- SiGe (space group Iba2), Sn substituting for Ge, 1 in 16: r2SCAN (remark: doubtful: it includes the strain energy of another functional's geometry) substitution energy E_sub 0.31 eV